First-principles data

Pd3Bi2S2 (space group I2_13), neutral palladium-on-bismuth antisite defect (PdBi), relative to the pure elements, supercell of 28 atoms | DFT-HSE06 (remark: doubtful: it includes the strain energy of another functional's geometry) | E_form: 1.03 eV